Ca2H3Br (10-10) (P-3m1), film thickness 10.0 Å by MGGAC => IP 3.77 eV
SnCdS2 (11-20) (P63mc), film thickness 10.2 Å by DFT (r2SCAN) => IP 5.53 eV